Computed values

tetragonal AlPt₂Pd₂ [No. 139] was studied in DFT (LDA), where its N(E) within ~0.2 eV of E_F equals 0.983 states/eV per atom.